According to r2SCAN+rVV10, the sodium barium bismuth antimonide Na3Ba3Bi2Sb in No. 189 has an electron effective mass of 0.37 m₀. According to r2SCAN+D4, the tungsten oxide WO3 in No. 107 has an electron effective mass of 0.32 m₀. In experiments on WO3 (P21/c), the electron mass is 0.9 m_e (298 K, approximate value). According to r2SCAN meta-GGA, CuGaSi2As4 in No. 112 has an electron effective mass of 0.18 m₀. At the r2SCAN meta-GGA level, ZrSeS in No. 156 shows an electron effective mass of 0.71 m₀. According to r2SCAN+rVV10, cubic double perovskite Cs2BiAuBr6 has an electron effective mass of 0.23 m₀. At the r2SCAN meta-GGA level, the calcium copper phosphide CaCuP in No. 194 shows an electron effective mass of 0.81 m₀. According to r2SCAN meta-GGA, Hg4SiO4 in I41/a has an electron effective mass of 0.38 m₀. According to r2SCAN+rVV10, In3AsSe2Br2 in No. 44 has an electron effective mass of 0.22 m₀.